crystal & space group & functional & remark & energy of mixing ΔE_mix (reference states: CaTe and MgTe, both in space group Fm-3m) [meV per atom] \\
\hline
Ca3MgTe4 & Pm-3m, #221 & HSE & doubtful: it includes the strain energy of another functional's geometry & 38.48 \\
CaMgTe2 & P4/mmm, #123 & vdW-DF3-opt2 & - & 44.30 \\